Calculated properties

Q: What does r²SCAN+rVV10 give for one CH4 molecule in TiSi2O6 (amorphous) (guest stationary in the most stable position of one cell, its centre 3.04 Å from the nearest atom of the empty glass, nearest guest–host pair H–O at 2.56 Å) (remark: a learned potential made the glass)?
A: The guest harm. vib. freq. (13th highest, glass fixed) is 140 cm^-1, the guest harm. vib. freq. (14th highest, glass fixed) is 120 cm^-1 and the guest harm. vib. freq. (15th highest, glass fixed) is 90 cm^-1.

Q: What does r²SCAN+rVV10 give for one He atom in amorphous Sc2O3 (at one cell's bottleneck, in a ring of 5 Sc and 5 O atoms, centred 1.62 Å from the nearest atom of the undisturbed glass, closest contact He to O 2.03 Å, at the transition state) (remark: a learned potential made the glass; bonds of the glass change)?
A: The rigid-host harmonic ω_max of the guest is 720 cm^-1 and the ω_harm of the guest (2nd highest mode, fixed host) is 580 cm^-1.

Task: estimate the r²SCAN+rVV10 result for one NO molecule in H-containing amorphous SiBCN (8 at.% H, simulated as Si28B24N54C8H10) (guest stationary in the most stable position of one cell, its centre 2.65 Å from the nearest atom of the empty glass, nearest guest–host pair O–H at 2.35 Å) (remark: the glass is a bond-switching model; the search can miss sites where the gas takes an electron or reacts; for the intact gas, which may also react with the glass).
Answer: rigid-host harmonic ω_max of the guest 1910 cm^-1, ω_harm of the guest (2nd highest mode, fixed host) 190 cm^-1, 3rd highest guest harmonic frequency in the frozen-host approximation 100 cm^-1, guest harm. vib. freq. (4th highest, glass fixed) 80 cm^-1, guest harm. vib. freq. (5th highest, glass fixed) 70 cm^-1 and guest harm. vib. freq. (6th highest, glass fixed) 50 cm^-1

Q: What does r²SCAN+rVV10 give for one NH3 molecule in borosilicate glass with four B to 15 Si (modelled as Si30B8O72) (at one cell's lowest site, centred 2.19 Å from the nearest atom of the undisturbed glass, closest contact N to B 1.67 Å, at rest) (remark: the glass is a bond-switching model)?
A: The guest harm. vib. freq. (7th highest, glass fixed) is 860 cm^-1, the guest harm. vib. freq. (8th highest, glass fixed) is 840 cm^-1, the guest harm. vib. freq. (9th highest, glass fixed) is 450 cm^-1, the guest harm. vib. freq. (10th highest, glass fixed) is 270 cm^-1, the guest harm. vib. freq. (11th highest, glass fixed) is 250 cm^-1 and the guest harm. vib. freq. (12th highest, glass fixed) is 210 cm^-1.

Task: estimate the r²SCAN+rVV10 result for one H2 molecule in La2Si2O7 (amorphous) (at one cell's bottleneck, in a ring of 2 La, 3 Si and 5 O atoms, centred 1.76 Å from the nearest atom of the undisturbed glass, closest contact H to O 1.96 Å, at the transition state) (remark: a learned potential made the glass; a structure isn't fully relaxed; the top is approximate, as no saddle converged).
Answer: rigid-host harmonic ω_max of the guest 4410 cm^-1, ω_harm of the guest (2nd highest mode, fixed host) 930 cm^-1, 3rd highest guest harmonic frequency in the frozen-host approximation 650 cm^-1, guest harm. vib. freq. (4th highest, glass fixed) 540 cm^-1 and guest harm. vib. freq. (5th highest, glass fixed) 440 cm^-1

Task: estimate the r²SCAN+rVV10 result for one He atom in amorphous SiOₓ with x = 1.5 (modelled as Si44O66) (at one cell's bottleneck, in a ring of 7 Si and 7 O atoms, centred 2.3 Å from the nearest atom of the undisturbed glass, closest contact He to O 2.42 Å, at the transition state) (remark: the glass is a bond-switching model).
Answer: rigid-host harmonic ω_max of the guest 410 cm^-1 and ω_harm of the guest (2nd highest mode, fixed host) 220 cm^-1

Q: What does r²SCAN+rVV10 give for one CO2 molecule in GeSe2 (amorphous) (guest stationary in the most stable position of one cell, its centre 2.96 Å from the nearest atom of the empty glass, nearest guest–host pair O–Se at 3.05 Å) (remark: a learned potential made the glass)?
A: The rigid-host harmonic ω_max of the guest is 2390 cm^-1, the ω_harm of the guest (2nd highest mode, fixed host) is 1350 cm^-1, the 3rd highest guest harmonic frequency in the frozen-host approximation is 610 cm^-1, the guest harm. vib. freq. (4th highest, glass fixed) is 590 cm^-1, the guest harm. vib. freq. (5th highest, glass fixed) is 160 cm^-1 and the guest harm. vib. freq. (6th highest, glass fixed) is 120 cm^-1.

Task: estimate the r²SCAN+rVV10 result for one NO molecule in carbon-doped oxide (SiCOH) with one CH3 per Si (amorphous Si22C22O33H66 model) (transition state with closest guest–host pair O···H at 2.47 Å, in one cell's bottleneck centred 1.61 Å from the nearest atom of the glass without the guest) (remark: the glass is a bond-switching model; the search can miss sites where the gas takes an electron or reacts; what the saddle joins is unconfirmed; a lower path may be missing; the top is approximate, as no saddle converged).
Answer: rigid-host harmonic ω_max of the guest 1970 cm^-1, ω_harm of the guest (2nd highest mode, fixed host) 190 cm^-1, 3rd highest guest harmonic frequency in the frozen-host approximation 150 cm^-1, guest harm. vib. freq. (4th highest, glass fixed) 110 cm^-1 and guest harm. vib. freq. (5th highest, glass fixed) 80 cm^-1